DFT results

At the vdW-DF level, Cd3Hg2Se4Te [No. 8] (remark: doubtful: it includes the strain energy of another functional's geometry) shows an E_f of -0.4 eV/atom.

At the r2SCAN level, Au2AgIn [No. 123] (remark: doubtful: it relaxed to a cell whose proportions differ from the given one's by over 8%) shows an E_f of -0.1 eV/atom.

According to SevenNet-l3i5 (machine-learned potential), TiNbMoCu [No. 216] has an E_f of 0.0 eV/atom.

According to PBEsol, VPd2Zn [No. 69] has an E_f of -0.3 eV/atom.